Simulation summary

Within DFT (r2SCAN), NbCoRu (C2/m) is found to have a maximum local spin magnetic moment μ_spin within a sphere of 1.35 μB.